1. MnFeCo5 (P2/m): SOGGA (remark: doubtful: it includes the strain energy of another functional's geometry) E_mix (ref. Mn2Co5 and Fe2Co5, both R-3m) -11.36 meV per atom